{"formula": "LiGaBr4", "sg": "P21/c", "xc": "HSE06+D3", "magnetization M [Bohr magnetons per atom]": 0.00}
{"formula": "NpPtSb", "sg": "#216", "xc": "r²SCAN+rVV10", "magnetization M [Bohr magnetons per atom]": 0.00}
{"formula": "Cs₂Ni₃S₂", "sg": "#166", "xc": "r2SCAN", "magnetization M [Bohr magnetons per atom]": 0.29}
{"formula": "ZnNi₂F₆", "sg": "#162", "xc": "r²SCAN+rVV10", "magnetization M [Bohr magnetons per atom]": 0.00}
{"formula": "W4NiB4H", "sg": "Immm", "xc": "r2SCAN", "magnetization M [Bohr magnetons per atom]": 0.00}
{"formula": "NaMgF₃", "sg": "#204", "xc": "r2SCAN", "magnetization M [Bohr magnetons per atom]": 0.00}
{"formula": "CsFeRu₂O₈", "sg": "#12", "xc": "r²SCAN+U", "remark": "the magnetic order is undecided", "magnetization M [Bohr magnetons per atom]": 0.00}
{"formula": "RbAgS", "sg": "#63", "xc": "r2SCAN", "magnetization M [Bohr magnetons per atom]": 0.00}
{"formula": "PdTeI", "sg": "P42/mmc", "xc": "rev-vdW-DF2", "magnetization M [Bohr magnetons per atom]": 0.00}
{"formula": "AgHgSCl", "sg": "#10", "xc": "r²SCAN+rVV10", "magnetization M [Bohr magnetons per atom]": 0.00}
{"formula": "CeYNp₂O₆", "sg": "#6", "xc": "r2SCAN", "magnetization M [Bohr magnetons per atom]": 0.90}
{"formula": "RbMgP", "sg": "#129", "xc": "PBE", "magnetization M [Bohr magnetons per atom]": 0.00}